First-principles data

r²SCAN run on amorphous InGaZnO4 of low density (5.24 g/cm³), Ga atom (bonded to 4 O; 3.98 Å from the defect) at an O vacancy holding one H (charge -1; as H on metal; the missing O was bonded to 2 In and 2 Zn; nearest metals In at 1.7 Å, Zn at 1.8 Å, In at 2.1 Å, Zn at 2.3 Å and Ga at 3.4 Å) (remark: not checked against measurements; a learned potential made the glass; it may ionize in a larger cell; metals trap two of the electrons, and in HSE06 such forms are almost never as stable as charge +1; without the cell's charged background, about 0.2 eV higher per unit of positive charge; with the core hole its sign may differ) finished: initial-state ΔBE(Ga 1s) vs. the Ga mean in the defect-free film = -0.28 eV, initial-state chemical shift of the Ga 1s XPS binding energy from the same atom's defect-free value = -0.03 eV